Calculated properties

Compound; Space group; System; Method; Mean outward relaxation of the nearest neighbours around the defect [angstrom]; Maximum host-atom displacement Δr_max [angstrom]
SnIrRuTi; I4̄m2; neutral Ru-on-Ti antisite defect, 32-atom cell; r2SCAN; -0.020; 0.171